Simulation summary

Crystal; Method; Activation energy from the adsorbed reactant [eV]
surface reaction CH2CH2CHC_ads → CHCH2CHC_ads + H_ads on single-crystal Ru(0001); RPBE//rev-vdW-DF2; 0.43